Calculated properties

Within DD-PBE0 on HSE06 geometries, a substitutional Mo dopant (MoC) in diamond (carbon) (charge 0, spin 1, about Td symmetry, nucleus: C with 4 C at 1.50 to 1.56 Å, 2.59 Å from the atom with the most spin, mean of 12 alike) is found to have a ¹³C isotropic hyperfine parameter a_iso of 21.1 MHz, a dipolar part of the ¹³C hyperfine interaction, (A∥ − A_iso)/2 of 1.64 MHz and a net unpaired spin inside the atomic Voronoi polyhedron of 0.025 electrons.
B on Si's site next to C on Si's site in 3C-SiC in F-43m (3C polytype, charge 0, spin 1/2, about Cs symmetry, nucleus: C with 4 Si at 1.88 to 1.89 Å, 2.94 Å from the atom with the most spin, mean of 2 alike) was studied in hybrid DFT (HSE06), where its ¹³C isotropic hyperfine parameter a_iso equals 14.6 MHz, its dipolar part of the ¹³C hyperfine interaction, (A∥ − A_iso)/2 equals 4.02 MHz, its net unpaired spin inside the atomic Voronoi polyhedron equals 0.036 electrons, its s contribution to the site's PAW-sphere spin magnetisation equals 0.003 electrons and its p-orbital spin population in the atom's PAW sphere equals 0.021 electrons.